First-principles data

Q: What does HSE06 give for Ba on Hf's site next to interstitial Cu in monoclinic HfO2 in P21/c (charge +1, spin 1, about C1 symmetry, nucleus: O with 1 Cu at 1.93 Å and 3 Hf at 2.12 to 2.19 Å, 1.93 Å from the atom with the most spin)?
A: The isotropic ¹⁷O hyperfine coupling a is -17.4 MHz, the axial ¹⁷O hyperfine coupling b (A∥ = a + 2b) is -8.89 MHz, the quadrupole coupling eQVzz/h of ¹⁷O is -3.10 MHz, the field-gradient asymmetry η is 0.64, the net spin on the atom (in its Voronoi cell) is 0.097 electrons and the net s spin on the atom (in its PAW sphere) is 0.005 electrons.